Calculated properties

ScPaCl6 (scandium protactinium chloride) [C2/m, #12] by r2SCAN+rVV10 → highest spin moment in any atom-centred sphere 1.26 μ_B
Bi13O20 (bismuth oxide) [I23, #197] by r2SCAN → shear modulus of elasticity 32.8 GPa, Young's modulus of elasticity 82.6 GPa, Poisson's ratio (μ) 0.26, volumetric mass density 9.17 g/cc, bulk modulus of elasticity 57.2 GPa, elastic anisotropy index Aᵁ 0.54
V4O5(AsO4)2 [P1] by r2SCAN → atomic volume 11.0 Å^3/atom
Sc2Mn3Ru [P63/mmc] by r2SCAN → net magnetic moment μ 0.00 μ_B/atom
V-Fe-Ga compound V5Fe6Ga [Immm, #71] by r2SCAN → (ρλ)_max (worst transport axis) 15.7 ×10⁻¹⁶ Ω m², current spin polarization 18 %
RbK2OF [P21/m] by r2SCAN → minimum potassium–fluorine bond distance d_min 2.60 angstrom, minimum potassium–oxygen bond distance d_min 2.64 angstrom, minimum rubidium–fluorine bond distance d_min 2.81 angstrom
Mn3Cr2Ge3O12 garnet by r2SCAN+U → minimum germanium–oxygen bond distance d_min 1.76 angstrom, minimum chromium–oxygen bond distance d_min 1.98 angstrom, minimum manganese–oxygen bond distance d_min 2.30 angstrom
C5H7Br3N2 [P2_1/c, #14] by r2SCAN+rVV10 → average QTAIM atomic volume of C 8.9 Å^3, average QTAIM atomic volume of H 5.7 Å^3, average QTAIM atomic volume of N 12.4 Å^3, average QTAIM atomic volume of Br 35.3 Å^3
Y3Sc7Pt4 [C2/m] by r2SCAN → atomic volume 22.6 Å^3/atom
LaCuPCl [R-3m, #166] by r2SCAN+rVV10 shifted to the HSE06 gap → refractive index perpendicular to the c axis at 589 nm 3.78, real part of the refractive index for E ∥ c at 589 nm 3.74
AlRuIrO6 (aluminum ruthenium iridium oxide) [P-31c, #163] by r2SCAN → magnetization 0.26 T, spin polarization ratio at the Fermi level 59 %
Rb2KScH6 [Fm-3m] by r2SCAN + SOC → valence-band spin-splitting energy 0.00 meV, k-linear spin-splitting coefficient of the valence band 0.00 eV Å, SOC-induced conduction-band spin splitting 0.00 meV, spin-splitting coefficient α for conduction electrons 0.00 eV Å